Calculated properties

formula; space group; functional; result
YRh4Ge2; Pnma; r2SCAN meta-GGA; formation energy -0.79 eV/atom
Hg1 Rh2 Th2; P4/mbm; r2SCAN meta-GGA; "width of the hyperbolic range of photon energy 0.00 eV; chroma C* 5; lightness L* 80; redness a* 2; yellowness b* 4; least plasma energy over polarisations 3.73 eV"